Crystal  System  Theory  Remark  Result
amorphous SiOCN with 11 at.% H (Si40O40N18C10H14 model)  reaction Si-O + H2S → Si-SH + H-O of one molecule with one Si-O bond, at one 1.68 Å bond picked for a low product, with the attacked Si bonded to 2 O, 1 N and 1 C, and the leaving O to 2 Si at an angle of 153° to the bond  r²SCAN+rVV10  the glass is a bond-switching model  zero-point correction to the energy of the molecule beside the bond before it reacts (relative to the free gas and the empty glass) 0.05 eV; zero-point correction to the transition-state energy (relative to the free gas and the empty glass) 0.04 eV; zero-point correction to the reaction energy (from the free gas and the empty glass) 0.16 eV
a-WO3  reaction W-O + H2O → W-OH + H-O of one molecule with one W-O bond, for cleavage of one 1.76 Å bond selected for a low transition-state energy, where the attacked W has 5 O neighbors and the departing O has 2 W neighbors, with an W–O–W angle of 126°  r²SCAN+rVV10  a learned potential made the glass; other bonds change too; its cells are open ones, with large voids  zero-point correction to the energy of the molecule beside the bond before it reacts (relative to the free gas and the empty glass) 0.12 eV; zero-point correction to the transition-state energy (relative to the free gas and the empty glass) 0.00 eV; zero-point correction to the reaction energy (from the free gas and the empty glass) 0.09 eV
a-Hf2Si2O5N2  reaction Hf-O + NH3 → Hf-NH2 + H-O of one molecule with one Hf-O bond, at one 1.89 Å bond picked as typical, with the attacked Hf bonded to 3 O and 2 N, and the leaving O to 1 Si and 1 Hf at an angle of 157° to the bond  r²SCAN+rVV10  a learned potential made the glass  zero-point correction to the energy of the molecule beside the bond before it reacts (relative to the free gas and the empty glass) 0.13 eV
a-Al2SiO5  reaction Si-O + H2 → Si-H + H-O of one molecule with one Si-O bond, for one 1.57 Å Si–O bond chosen for a low-energy transition state, attacked Si bonded to 4 O, leaving O bonded to 1 Si and 1 Al with a bond angle of 121°  r²SCAN+rVV10  a learned potential made the glass  zero-point correction to the energy of the molecule beside the bond before it reacts (relative to the free gas and the empty glass) 0.14 eV